DFT results

Crystal & Case & Theory & Remark & Result \\
\hline
loss of H from the side group of cyclo[C(C(C)(CH$_2$))CCC(CH$_3$)(O)CHCH]* to the surface, giving cyclo[C(C(C)(CH))CCC(CH$_3$)(O)CHCH]* + H*, on Ru(10$\bar{1}$1) & - & optB88-vdW//rev-vdW-DF2 & the same calculation in rev-vdW-DF2 missed its lab check & activation energy (E$_a$) relative to the adsorbed reactant state 0.87 eV \\
the reaction CH2NH2* → CH2* + NH2* on Si-terminated NbSi2(10-12) & - & optB88-vdW//rev-vdW-DF2 & the same calculation in rev-vdW-DF2 missed its lab check & activation energy (E$_a$) relative to the adsorbed reactant state 1.30 eV \\
the reaction SiCl3F* → SiCl2F* + Cl* on Si-terminated tetragonal WSi2(112) & - & r2SCAN+rVV10//rev-vdW-DF2 & the same calculation in rev-vdW-DF2 missed its lab check; DFT didn't follow the whole path; the saddle is mainly another motion than the bond's breaking & activation energy (E$_a$) relative to the adsorbed reactant state 0.43 eV; transition-state level on the energy profile, with the gas-phase reactant as zero 0.02 eV \\
reaction Co(Me-amd)2* → Co(CH3NC(CH3)NCH2)(Me-amd)* + H* on Co/Si-terminated CoSi(100) & Me-amd: N,N'-dimethylacetamidinate & r2SCAN+rVV10//rev-vdW-DF2 & the same calculation in rev-vdW-DF2 missed its lab check; the energy of spin polarization is rev-vdW-DF2's; may be bound too weakly, as this method favours another spin; the barrier may be too low, as DFT didn't follow the whole path; the slab's lower magnetic state isn't used & activation energy (E$_a$) relative to the adsorbed reactant state 0.68 eV; transition-state level on the energy profile, with the gas-phase reactant as zero -4.30 eV \\
the reaction MoCl* → Mo* + Cl* on Mo(110) precovered with 23.2 B per nm² & 1.12 nm² cell & RPBE//rev-vdW-DF2 & - & activation energy (E$_a$) relative to the adsorbed reactant state 2.11 eV; reverse barrier height, E$_b$,rev, from products at infinite separation on the surface 0.52 eV; transition-state destabilization relative to the clean surface, both energies referenced to the gas (positive = less stable) -0.59 eV \\
the reaction CH3CH(CH3)NCHCHNC(CH3)CH3* → CH3CH(CH3)NCHCHNC(CH2)CH3* + H* on Al/Co-terminated CoAl(110) & - & r2SCAN+rVV10//rev-vdW-DF2 & the same calculation in rev-vdW-DF2 missed its lab check; the program warned about an electronic state; the slab's lower magnetic state isn't used & activation energy (E$_a$) relative to the adsorbed reactant state 0.71 eV \\
surface dissociation step CH$_3$CCH$_2$* + * → CH$_2$CCH$_2$* + H* on Al/Ir-terminated IrAl(110) & - & rev-vdW-DF2 & this method missed its lab check & activation energy (E$_a$) relative to the adsorbed reactant state 0.71 eV \\
H-transfer step from adsorbed CHCHCHCHCH to the Cu(111) surface, CHCHCHCHCH* → CHCHCHCCH* + H* & - & optB88-vdW//rev-vdW-DF2 & the same calculation in rev-vdW-DF2 missed its lab check; the barrier may be too low, as DFT didn't follow the whole path & activation energy (E$_a$) relative to the adsorbed reactant state 1.32 eV \\
reaction Ta((CH3)3CN)(N(CH3)2)3* → Ta((CH3)3CN)(CH3NCH2)(N(CH3)2)2* + H* on Al-terminated Al3Ta(110) & - & rev-vdW-DF2 & this method missed its lab check; the barrier may be too low, as DFT didn't follow the whole path & activation energy (E$_a$) relative to the adsorbed reactant state 1.22 eV; transition-state level on the energy profile, with the gas-phase reactant as zero -1.35 eV \\
H-transfer step from adsorbed CH$_3$OH to the W(110) surface, CH$_3$OH* → CH$_2$OH* + H* & - & optB88-vdW//rev-vdW-DF2 & the same calculation in rev-vdW-DF2 missed its lab check & activation energy (E$_a$) relative to the adsorbed reactant state 0.82 eV; transition-state level on the energy profile, with the gas-phase reactant as zero -0.11 eV \\
SiCl$_2$OC(CH$_3$)(CHC(CH$_3$)(O))* → acac* + SiCl$_2$* on the Si-terminated CoSi$_2$(111) surface & acac: acetylacetonate & RPBE//rev-vdW-DF2 & - & activation energy (E$_a$) relative to the adsorbed reactant state 0.23 eV \\
formation of Ti(CH$_3$C(CH$_2$)CH$_3$)(CH$_3$)Cl$_2$* and H* from Ti(CH$_3$CH(CH$_2$)CH$_3$)(CH$_3$)Cl$_2$* on the Al-terminated (110) facet of Al$_3$Ti & - & rev-vdW-DF2 & this method missed its lab check; further bonds break past the saddle & activation energy (E$_a$) relative to the adsorbed reactant state 0.92 eV \\
the reaction CH3OH* → CH3O* + H* on Al-terminated RuAl(100) & - & optB88-vdW//rev-vdW-DF2 & the same calculation in rev-vdW-DF2 missed its lab check & activation energy (E$_a$) relative to the adsorbed reactant state 0.34 eV; transition-state level on the energy profile, with the gas-phase reactant as zero -0.45 eV \\
reaction Sc(CH3CH(CH2)CH3)Cl2* → Sc(CH3C(CH2)CH3)Cl2* + H* on Al/Sc-terminated Al3Sc(111) & - & RPBE//rev-vdW-DF2 & the barrier may be too low, as DFT didn't follow the whole path & activation energy (E$_a$) relative to the adsorbed reactant state 0.66 eV \\
surface dissociation step SiHF$_2$* + * → SiF$_2$* + H* on Ni/Si-terminated NiSi(111) & - & optB88-vdW//rev-vdW-DF2 & the same calculation in rev-vdW-DF2 missed its lab check & activation energy (E$_a$) relative to the adsorbed reactant state 0.41 eV \\
I loss from MoOI$_2$* to give MoOI* and I* on the Si-terminated (10$\bar{1}$1) facet of hexagonal-phase MoSi$_2$ & - & optB88-vdW//rev-vdW-DF2 & the same calculation in rev-vdW-DF2 missed its lab check; the barrier may be too low, as DFT didn't follow the whole path & activation energy (E$_a$) relative to the adsorbed reactant state 0.73 eV \\